Computed values

reactant complex of the gas-phase ligand exchange NbH3Cp2 + Al(CH3)3 → NbH3(CH3)Cp + Al(CH3)2Cp, S = 0; ωB97X-D3(BJ); Nb-C distance (bond that the reaction breaks) 2.37 Å; Nb-C Mayer bond order (bond that the reaction breaks) 2.17; Al-C distance (bond that the reaction breaks) 1.98 Å; Al-C Mayer bond order (bond that the reaction breaks) 1.05; Nb-C distance (bond that the reaction forms) 4.00 Å; Nb-C Mayer bond order (bond that the reaction forms) 0.00
gas-phase insertion pathway from Nb(CH$_3$)$_3$Cl$_2$ + SiF$_2$ to Nb(SiF$_2$CH$_3$)(CH$_3$)$_2$Cl$_2$; ωB97X-D3(BJ); Nb-C distance (broken bond, in the product) 3.58 Å; Nb-C Mayer bond order (broken bond, in the product) 0.03; Nb-Si distance (new bond in the product) 2.54 Å; Nb-Si Mayer bond order (new bond in the product) 0.95; Si-C distance (new bond in the product) 1.86 Å; Si-C Mayer bond order (new bond in the product) 1.15
the product complex of the gas-phase protolysis NbCp(CO)4 + HCOOH → Nb(HCOO)(CO)4 + CpH, singlet; ωB97X-D3(BJ); Nb-C distance (bond that the reaction breaks) 2.31 Å; Nb-C Mayer bond order (bond that the reaction breaks) 2.38; H-O distance (bond that the reaction breaks) 4.60 Å; H-O Mayer bond order (bond that the reaction breaks) 0.00; Nb-O distance (bond that the reaction forms) 2.25 Å; Nb-O Mayer bond order (bond that the reaction forms) 0.65